DFT results

compound & space group & system & method & remark & solute-vacancy binding energy (positive if they attract) [eV] \\
\hline
TiRu & Pm-3m, no. 221 & vacancy-mediated migration of Nb, substitutional on the Ti site, paired with V_Ti & PBEsol on r2SCAN geometries & not checked against measurements & 0.17 \\
Ti$_{2}$CN & I4$_{1}$/amd, no. 141 & vacancy-mediated migration of Au, atomically ordered alloy, impurity substituting for titanium and paired with a vacant titanium site & r2SCAN & not checked against measurements; the host rearranges differently round the pair and the lone vacancy & 0.50 \\
Ru2Al3 & I4/mmm & Sn migration by the vacancy mechanism, starting from Sn on Ru's site and a vacancy of Ru, whose lowest pair has Sn moved to Al's site & PBEsol on r2SCAN geometries & not checked against measurements; the host rearranges differently round the pair and the lone vacancy & 0.56 \\
ZrSi2 & Cmcm & La migration by the vacancy mechanism, on Si's site, paired with a vacancy of Si, axes c < a < b & r2SCAN & not checked against measurements & 2.58 \\
HfN & Fm-3m, no. 225 & vacancy-mediated migration of Cd, substitutional on the N site, paired with V_N & PBEsol on r2SCAN geometries & not checked against measurements & 0.26 \\
Al$_{2}$Au & Fm-3m, no. 225 & vacancy-mediated migration of Mn, substitutional on the Al site, paired with V_Al & optB86b-vdW on r2SCAN geometries & not checked against measurements & 0.02 \\
RuSi & Pm-3m & Ni migration by the vacancy mechanism, on Si's site, paired with a vacancy of Si & PBEsol on r2SCAN geometries & not checked against measurements; may not be converged with the cell's size & -0.15 \\
Ni2Al3 & P-3m1 & Zr migration by the vacancy mechanism, on Al's site, paired with a vacancy of Al & PBEsol on r2SCAN geometries & not checked against measurements; the host rearranges differently round the pair and the lone vacancy; in the lowest pair an atom of Ni has filled the Al vacancy and left its own site empty & 1.06 \\